First-principles data

| crystal | symmetry | case | theory | result |
|---|---|---|---|---|
| BeCd3SeTe3 | Cm | - | GGA-PBEsol | transverse acoustic velocity vT in polycrystalline form 1.709 km s⁻¹; Debye temperature from elastic constants 185.3 K |
| BaMgBiH (barium magnesium bismuth hydride) | P3m1 | (11-20) face, 9.6 Å thin film | r²SCAN | E_surf 0.59 J/m² |